First-principles data

compound, symmetry, system, theory, C44 [GPa], Poisson's ratio (Voigt–Reuss–Hill average), isotropic aggregate VP [km/s], aggregate shear-wave velocity VS [km/s], θD from elastic constants [K]
hexagonal ordered Mo₀.₅W₀.₅C, P6̄m2, lattice parameters set to NbMoC₂ values, MACE-MPA-0 (machine-learned potential), 115.5, 0.295, 6.893, 3.719, 556.1
trigonal CdZn₂Se₂Te, P3m1, -, SevenNet-l3i5 (machine-learned potential), 15.76, 0.333, 3.663, 1.832, 202.4
tetragonal Sr₂Ca₂PBiO, I4mm, -, SevenNet-0+D3(BJ) (machine-learned potential), 17.45, 0.305, 4.066, 2.153, 242.3
tetragonal SrNiRuGe₂, I4̄m2, -, PET-OMat-S (machine-learned potential), 57.70, 0.248, 4.464, 2.583, 320.7